Simulation summary

PET-OMat-S (machine-learned potential) run on triclinic ordered PbHf₀.₅Zr₀.₅O₃ (space group P1) (remark: without LO-TO splitting) finished: top optical phonon = 755 cm⁻¹
MACE-MPA-0 (machine-learned potential) run on trigonal BaIrRhO₆ (space group P312) (remark: without LO-TO splitting) finished: top optical phonon = 600 cm⁻¹
DFT (r2SCAN) run on cubic ZrNH (space group F-43m) (remark: without LO-TO splitting) finished: top optical phonon = 1156 cm⁻¹
DFT (r2SCAN) run on trigonal VTiSiC₃ (space group P3m1), at 3 GPa (remark: without LO-TO splitting) finished: top optical phonon = 807 cm⁻¹